{"compound": "CrO(PO4)", "space_group": "P4/n, #85", "system": "scheme: MBD-FI, parts: layers", "method": "HSE06 without dispersion (on r2SCAN+rVV10's structures)", "E_exf (HSE06, no dispersion) [meV Å⁻²]": -10.2}
{"compound": "Bi2TeS5", "space_group": "P21/m", "system": "scheme: MBD-FI, parts: layers", "method": "HSE06 without dispersion (on r2SCAN+rVV10's structures)", "E_exf (HSE06, no dispersion) [meV Å⁻²]": 11.6}
{"compound": "Pb3(BO3)2", "space_group": "C2/m", "system": "scheme: MBD-FI, parts: layers", "method": "HSE06 without dispersion (on r2SCAN+rVV10's structures)", "E_exf (HSE06, no dispersion) [meV Å⁻²]": 1.6}
{"compound": "AlGeTe", "space_group": "R-3m, #166", "system": "scheme: MBD-FI, parts: layers", "method": "HSE06 without dispersion (on r2SCAN+rVV10's structures)", "E_exf (HSE06, no dispersion) [meV Å⁻²]": -0.6}
{"compound": "Te2SO7", "space_group": "Pmn21", "system": "scheme: MBD, parts: layers", "method": "HSE06 without dispersion (on r2SCAN+rVV10's structures)", "E_exf (HSE06, no dispersion) [meV Å⁻²]": 22.3}